We ran RPBE on C solute at the Σ5(001) twist GB in bcc Mo (1.01 solute atoms per nm²) (remark: the same calculation in r2SCAN missed its lab check) and found that its solute segregation energy from its most stable site in bulk Mo to the most favourable segregation site (negative for exothermic segregation) is -2.69 eV.